Calculated properties

When rhombohedral MoNiMn2O6 (space group R3, No. 146) is calculated with r2SCAN (remark: doubtful), the total magnetic moment per atom is 0.8 μ_B/atom. When monoclinic In3PAsSb (space group Pm, No. 6) (under uniaxial strain of -3.6% in the [100] direction, other dimensions fixed) is calculated with SOGGA, the computed bandgap energy is 0.0 eV. We ran mBEEF on hexagonal Pt2Si (space group P-62m, No. 189) (shear strain of +1.5% between the [1-100] and [11-20] directions) and found that its DOS near EF (about ±0.2 eV) is 0.202 states/eV per atom. We ran LDA on PtP (space group R-3m) (-1.5% biaxial strain in the (0001) plane) and found that its DOS near EF (about ±0.2 eV) is 0.549 states/eV per atom and its mean carrier speed at the Fermi energy is 5.976 10⁵ m/s. We ran HSE06 on V3Pd2Pt (space group P4/mmm) and found that its atomic volume is 14 A^3/atom. When tetragonal VGe2 (space group I4/mmm, No. 139) is calculated with WC, the DOS near EF (about ±0.2 eV) is 0.434 states/eV per atom and the mean carrier speed at the Fermi energy is 4.800 10⁵ m/s. We ran r2SCAN on tetragonal WGe2 (space group I4/mmm, No. 139) and found that its atomic volume is 15 A^3/atom. When Pd3Au2Ga2 (space group C2/m) is calculated with BEEF-vdW, the atomic volume is 17 A^3/atom. When orthorhombic SnGa3Y4 (space group Pmm2, No. 25) is calculated with PET-OMat-S (machine-learned potential), the G_VRH is 38.16 GPa, the aggregate Young's modulus Y (VRH) is 95.79 GPa, the Voigt-Reuss-Hill Poisson ratio ν_VRH is 0.255, the polycrystalline longitudinal elastic wave velocity vl is 4.528 km s⁻¹, the polycrystalline transverse sound velocity is 2.596 km s⁻¹ and the elastic Debye temperature θD is 293.4 K. We ran MACE-MPA-0 (machine-learned potential) on Co3Ni (space group R-3m) and found that its lowest zone-center optical phonon frequency (negative if imaginary) is 101.5 cm^-1. When TaP (space group P-6m2) is calculated with mBEEF, the atomic volume is 15 A^3/atom. We ran HSE06 on orthorhombic-I ZrO2 (space group Pbca, No. 61) (shear strain of +1.5% between the [010] and [001] directions) and found that its computed bandgap energy is 5.4 eV. In experiments on unstrained ZrO2 (phase not stated), the band gap is 5.8 eV (indirect).